According to PBEsol, monoclinic Ba2SrMgSe2S2 (space group Pm) (superlattice with 3/3 periodicity) has an atomic volume of 28 Å³ per atom. At the PBEsol level, hexagonal Cu2SnSb (space group P-6m2) shows an atomic volume of 19 Å³ per atom. At the LAK level, orthorhombic K2Ga2O2TeS (space group Pmm2) (superlattice with 3/3 periodicity) (remark: doubtful: the k-mesh, or the interpolation on it, may be too coarse) shows an average DOS within approximately ±0.4 eV of the Fermi level of 0.142 states/eV per atom. At the PBEsol level, tetragonal ErPdAsP (space group P4/nmm) shows a cell parameter a of 3.891 Å, a c of 9.467 Å, a crystal density of 8.793 g cm⁻³, an average nearest-neighbor distance ⟨dNN⟩ of 2.648 Å and a mean nearest-neighbour (NN) distance of erbium for a coordination number of 12 of 3.017 Å.